Computed values

Calculations on C6H4F4Br2N2 (P-1) with rVV10 yield a bulk modulus K of 14 GPa.
With SevenNet-0 (machine-learned potential), we obtain for Zr2CoSi3 (P63/mmc) a bulk modulus K of 172 GPa.
Calculations on Ir8CuAg (P4/m) with MACE-MPA-0 (machine-learned potential) yield a bulk modulus K of 319 GPa.
Calculations on ScPt6Bi (P4/mmm) with SevenNet-l3i5 (machine-learned potential) yield a bulk modulus K of 182 GPa.